wurtzite ZnO (space group P63mc), N on O's site, charge +2, spin 1/2, about Cs symmetry, nucleus: Zn with 3 O at 1.95 to 1.96 Å and 1 N at 2.13 Å, 2.13 Å from the atom with the most spin, mean of 2 alike | HSE06 hybrid DFT (remark: this charge is never the stable one) | quadrupole coupling eQVzz/h of ⁶⁷Zn 21.6 MHz | field-gradient asymmetry η 0.22 | net spin on the atom (in its Voronoi cell) 0.037 electrons | net s spin on the atom (in its PAW sphere) 0.006 electrons | net p spin on the atom (in its PAW sphere) 0.016 electrons | net d spin on the atom (in its PAW sphere) 0.013 electrons